{"formula": "YScSi3", "sg": "Pmma", "xc": "DFT-r2SCAN", "mass density [g/cm³]": 3.83, "signed distance to the hull of all other phases (positive above) [meV per atom]": 67, "E_coh per atom [eV per atom]": 5.10, "density of states at the Fermi level [per eV per atom]": 0.31}